{"compound": "amorphous InGaZnO4", "system": "O atom (bonded to 1 Ga and 2 Zn; 2.82 Å from the defect) at interstitial H (charge -1; as H on metal; nearest metals In at 1.8 Å, Zn at 2.0 Å, Ga at 2.9 Å, Ga at 3.0 Å and Ga at 3.2 Å)", "method": "LAK on r²SCAN geometries", "remark": "such values missed their lab check; a learned potential made the glass; usually not the lowest form at this charge; includes a lasting rearrangement of the glass", "NQCC C_Q for ¹⁷O [MHz]": 3.34}